DFT results

transition-state theory on RPBE//r²SCAN+rVV10 run on F/Si0.5Ge0.5(100)-(2×1) at a coverage of one F on each dimer atom, etch step (*GeF)(*Si)2SiF + HF(g) → (*GeF)(*Si)SiF2 + *SiH (HF breaking the Si-Si back bond), at the Si that starts bonded to F at 1.60, Si at 2.35, Si at 2.36 and Ge at 2.47 Å, whose 2.36 Å bond breaks, 1.22 nm² cell (remark: r2SCAN+rVV10 missed its lab check on barriers; one random arrangement of the alloy) finished: log₁₀ of the barrier-crossing rate (s⁻¹ per free site) from the gas phase at 25 °C and 1 Torr = -21.2, log₁₀ of the barrier-crossing rate (s⁻¹ per free site) from the gas phase at 250 °C and 1 Torr = -10.8, log₁₀ of the barrier-crossing rate (s⁻¹ per free site) from the gas phase at 600 °C and 1 Torr = -5.2
B2GP-PLYP-D3(BJ)//ωB97X-D3(BJ) run on the gas-phase dissociative electron attachment e⁻ + AlF3(PMe3) → AlF3⁻ + PMe3 (remark: not checked against measurements) finished: thermodynamic threshold energy at 0 K = 0.65 eV
RPBE//rev-vdW-DF2 run on an adlayer of Cp on Si-terminated C54-TiSi2(111), 1.36 nm² cell (remark: not checked against measurements; the surface itself rearranges) finished: mean reaction energy per adsorbate for forming the adlayer from CH4(g) and H2(g), at 0.7 nm⁻² = 6.63 eV, mean reaction energy per adsorbate for forming the adlayer from CH4(g) and H2(g), at 5.1 nm⁻² = 7.75 eV
r²SCAN-D4//ωB97X-D3(BJ) run on ion-pair production in the gas phase (e + CF3COOH → CF2C(O)OH⁺ + F⁻ + e), parent molecule: trifluoroacetic acid (remark: not checked against measurements) finished: thermodynamic threshold energy at 0 K = 10.56 eV
transition-state theory on ωB97M-V//r²SCAN+rVV10 run on amorphous SiO2 film surface with an areal OH density of 4.1/nm², reaction O-H* + Si3H8 → O-SiH(SiH3)2* + H2, 1.45 nm² cell, gas at 10 Pa (remark: not checked against measurements; one patch of a glass that a learned potential made; the slab has a lower form) finished: decadic logarithm of the rate constant for release of the gaseous product from the surface in s⁻¹ at 250 °C = 12.4
r²SCAN+rVV10 run on amorphous Al2O3 with 7.2 OH per nm², reaction O-H* + HfCp2Me2 → O-Hf(C5H5)2Me* + CH4 (HfCp2Me2 = bis(cyclopentadienyl)dimethylhafnium), 1.11 nm² cell (remark: one patch of a glass that a learned potential made; the slab has a lower form) finished: q_Bader of the reacting O atom at the transition state = -1.47 e, q_Bader of the reacting H atom at the transition state = 0.50 e, q_Bader of the reacting Hf atom at the transition state = 2.26 e, q_Bader of the reacting C atom at the transition state = -0.42 e
rev-vdW-DF2 run on breakdown of Mo(C6H6)(CO)3* into Mo(C6H6)(CO)2* and CO* on an Mo(110) surface carrying a preadsorbed O layer of 11.4 atoms per nm², 1.75 nm² cell (remark: this method puts whole depositions too far uphill; the layer rearranges into a higher form than its reference, and a lower one may exist; the layer has a lower arrangement that the search missed) finished: ΔE_rxn (species adsorbed separately) = -1.08 eV
optB88-vdW//rev-vdW-DF2 run on decomposition of surface-bound SiCl2OH to surface-bound SiCl2 and OH on silicon-terminated tetragonal MoSi2(112) (remark: the same calculation in rev-vdW-DF2 missed its lab check) finished: transition-state energy relative to the adsorbed reactant = 0.05 eV
HSE06 ΔSCF on r²SCAN+rVV10 geometries run on OH-terminated m-HfO2(-111) (terminal OH: 2.3 nm⁻², bridging OH: 2.3 nm⁻²), surface Hf atom (bonded to 6 O, and to O of the adsorbate; 1.6 Å below the adsorbate-free surface's top heavy atom) beside the adsorbed product of the step (O)2HfCl2* + H2O → (O)2HfCl(OH)* + HCl (earlier: HfCl4 binds at O-H and loses Cl as HCl, then the grafted group loses Cl as HCl to another O-H), coverage 0.76 per nm² (remark: its lab check passed, but had no case like this; the product may have lower forms; less sure for a transition metal in a compound) finished: Hf 4f7/2 BE shift from the substrate signal = 0.34 eV
r²SCAN+rVV10 run on (Mg, Si)-codoped w-AlN with Mg on 16.7% and Si on 16.7% of cation sites, stress-free, one quasi-random Al32Mg8Si8N48 cell finished: mean Born effective charge of N, ⊥ c = -2.52 e, mean transverse (Born) effective charge Z*_T of N for displacement and polarization along c = -2.66 e
ωB97X-D3(BJ) run on gaseous BiBr2⁻, triplet, anion of: bismuth dibromide finished: r(Bi-Br) (center to ligand) = 2.821 angstrom, Br–Bi–Br valence angle = 180 degrees
HISS run on water interstitial (H2O or 2 OH) in amorphous In-Ga-Zn oxide of atomic ratio In:Ga:Zn = 3:1:2, at a site beside a void where it rests at charge 0 as two hydroxyls, with O bonded to Zn at 2.05 Å, In at 2.23 Å, In at 2.36 Å, and O bonded to In at 2.07 Å, In at 2.15 Å (remark: a learned potential made the glass; not checked against measurements, and a related check on crystals missed; one site in one model) finished: energy of two hydroxyls relative to the intact molecule = -0.47 eV
transition-state theory on optB88-vdW//r²SCAN+rVV10 run on Ru (0001), bare, tetrakis(dimethylamido)hafnium adsorbed on a full inhibitor layer of trimethylamine (bound by NMe3 → C3H8N* + ½ H2; 3.2 per nm²), 1.57 nm² cell, gas at 10 Pa (remark: not checked against measurements; with estimated vibrations) finished: log10 θ_mol,eq (fractional, non-reactive) at 250 °C = -6.9
r²SCAN run on silicon-alloyed HfO2 in the tetragonal P42/nmc structure with the solute occupying 12.5% of cation positions and filling one by one the adjacent cation layers stacked along the a axis of the polar cell, stress-free, Hf28Si4O64 cell (remark: the same calculation in r2SCAN+rVV10 missed its lab check; the tetragonal cell is distorted, and is tetragonal only on average) finished: E − E_Pca2_1 = -34.0 meV per formula unit
LC-ωPBE run on a Si dangling bond (backed by two Ge and one Si) near the interface of HfO2/SiO2 on Si0.75Ge0.25(001) strained to Si, 0.6 Å into the Si0.75Ge0.25 from interface 4, the lower (001) face of Si0.75Ge0.25 against SiO2, total charge 0, reaction: Si• + H2 → Si-H + H (remark: one path at one site in one model; the released atom ends up bonded, not free; an end point may not be fully relaxed; the path dips below its end; the same calculation in HSE06 missed its lab check) finished: formation energy of the final state from the neutral dangling bond and gas-phase H2 = 1.02 eV
B2GP-PLYP-D3(BJ)//ωB97X-D3(BJ) run on gas-phase dissociative electron attachment e⁻ + Si(iPr)F2 → Si(iPr)F⁻ + F (remark: not checked against measurements) finished: thermodynamic threshold energy at 0 K = 4.74 eV
transition-state theory on optB88-vdW//r²SCAN+rVV10 run on amorphous WO3 with 4.1 OH per nm² (a model of tungsten's native oxide), HfCl4 adsorbed on a full inhibitor layer of (dimethylamino)trimethylsilane (bound by SiMe3(NMe2) + H* → SiC3H9* + C2H7N; 2.7 per nm²), less one molecule per cell,, 1.46 nm² cell, gas at 10 Pa (remark: not checked against measurements; one patch of a glass that a learned potential made; with estimated vibrations) finished: log10 θ_mol,eq (fractional, non-reactive) at 250 °C = -2.5
HSE06 run on rhombohedral Bi2Te3 (space group R-3m), interstitial As (remark: a lower state may be missing; a further charge may be stable; this method missed its lab check) finished: maximum stable charge state, q_max = 3 e, lowest stable charge state = -1 e
rev-vdW-DF2//r²SCAN+rVV10 run on α-AlF3(01-12) (CN = 5 site), reaction Al(CO)* + CO(g) → Al(CO)2* at a top Al atom (originally bonded to 5 F), 1.92 nm² cell (remark: not checked against measurements; a state may be metastable) finished: reaction energy of ligand uptake = 1.74 eV
PBEsol ΔSCF on r²SCAN+rVV10 geometries run on pristine surface of amorphous InGaZnO4, surface In atom (bonded to 4 O, and to Cl of the adsorbate; 1.2 Å below the adsorbate-free surface's top heavy atom) beside intact adsorbed MoO2Cl2, coverage 0.86 per nm² (remark: its lab check passed, but had no case like this; one small patch, and a learned potential made the glass; partly dissociated, with a bond stretched by over 18%; its calibration, in a metal, may not carry over; at best metastable, as a reacted form is lower) finished: indium 3d5/2 ionisation energy referred to the adsorbate-free surface's vacuum level after calibration against a single measured line = 450.63 eV
RPBE on r²SCAN geometries run on Rh (space group Fm-3m, cubic), Bi substituting for Rh at the (111) coherent twin boundary (remark: not checked against measurements) finished: ΔE_seg (site adjacent to the fault plane, nearest position, negative = segregation favored) = -0.034 eV, ΔE_seg (most favorable site near the fault, negative = segregation favored) = -0.039 eV
PBEsol + Boltzmann transport with a constant mean free path run on Rh7Lu4Ge6 (space group Im-3m, cubic), r2SCAN structure (remark: the same calculation in r2SCAN missed its lab check; the mean Hall coefficient's sign depends on the scattering that is assumed) finished: ordinary R_H (295 K, B → 0) = 5.12 ×10⁻¹⁰ m³/C
ωB97M-V without VV10//ωB97X-D3(BJ) run on gaseous GeCl(OEt), name: chloro(ethoxo)germanium finished: total dipole moment = 1.25 D
HSE06 on r²SCAN geometries run on amorphous In-Ga oxide (In:Ga = 1:2), Ga atom (bonded to 5 O; 3.08 Å from the defect) at an O vacancy holding one H (charge -1; as H on metal; the missing O was bonded to 2 In and 1 Ga; nearest metals Ga at 1.5 Å, In at 2.0 Å, In at 2.4 Å, Ga at 3.0 Å and Ga at 3.4 Å) (remark: such values missed their lab check; a learned potential made the glass; metals trap two of the electrons, and in HSE06 such forms are almost never as stable as charge +1; the sign means little, as η is near 1) finished: NQCC C_Q for Ga-71 = -15.5 MHz
r²SCAN run on GaN, H_i-F_i associate, charge 0, Cs symmetry, local vibrational mode: the 7th highest of 8, in a phonon gap (remark: its lab check passed, but had no case like this) finished: harmonic frequency shift on replacing the defect's hydrogen with deuterium = -12.3 cm^-1, H/D wavenumber ratio in the harmonic approximation on deuteration of the defect = 1.026, ν_harm(¹⁵N) − ν_harm(¹⁴N) for substitution of one N at a distance of 1.01 Å from the defect H = -9.2 cm^-1
PBEsol + Landauer transport run on interstitial C at the asymmetric 52.2° grain boundary (3 -4 0)/(2 -11 10) (Σ75) in CsCl-type RuAl, site ranked 16 of 125 from the most stable by a learned potential, 0.75 solute atoms per nm² (remark: the same calculation in r2SCAN missed its lab check on pure metals' clean boundaries; may not be converged) finished: segregation-induced change in GB specific resistance = 0.158 fΩ m², resistance–area product (RA) = 1.44 fΩ m², mean electron reflectance with the (3 -4 0) grain as the incident side = 66.2 %, mean electron reflectance with the (2 -11 10) grain as the incident side = 66.3 %, specific Landauer conductance (per unit area) = 0.4607 ×10¹⁵ S/m²
RPBE run on Ta (space group Im-3m), Cu on Ta's site (remark: the same calculation in PBEsol missed its lab check) finished: isotropic elastic dipole (positive for lattice expansion) = -5.9 eV
r²SCAN run on HfO2 (polar orthorhombic, No. 29) doped with Gd and Nb on 3.12% and 3.12% of the cation sites respectively, stress-free, one quasi-random Hf30GdNbO64 cell, uniform polarization reversal with the polar and spacer layers swapping roles (remark: not checked against measurements; another path to the same state is lower) finished: ferroelectric switching energy barrier = 58.3 meV per formula unit
r²SCAN run on copper substituted for nickel at the coincidence interface of NiAl(110) and oxygen-terminated alpha-quartz SiO2(0001), substituting for Ni 1.5 Å from the interface plane, one solute atom per 1.74 nm², matched at 15:8 surface cells, rotated by 30°, SiO2 strained by 2.9% and 0.8% (remark: not checked against measurements; an idealized interface, with no sites tried inside the SiO2; the partner has distorted) finished: energy change on moving the solute from a substitutional site in bulk NiAl to the segregation site = -0.54 eV
LC-ωPBE-D3(BJ)/SMD//B3LYP-D4 with no outer waters run on reaction of [InCl2(H2O)4]⁺ with Cl⁻ in water to give dissolved [InCl3(H2O)3] and H2O (remark: the same calculation in ωB97M-V/SMD missed its lab check; the method's mean absolute error on like measurements is 8.8 log units) finished: log stability constant (log₁₀ K) at 25 °C = 9.6
PBEsol run on bare AlN(10-10), band of the rock of CH3 bonded to N (the 3rd highest in wavenumber of 4 such; one mode per cell) at the reacting site after the step SiMe3(NMe2) → SiMe3* + NMe2*, 0.9 nm² cell (remark: the product may have lower forms) finished: harmonic vibrational wavenumber ν̃ = 1051 cm^-1
ωB97M-V//r²SCAN+rVV10 run on GaEt3 adsorbed on hydroxylated bixbyite Y2O3(111), with 3.1 bridging OH per nm², coverage 0.52 per nm², intact (remark: not checked against measurements) finished: E_ad (negative values indicate attraction to the surface) = -2.12 eV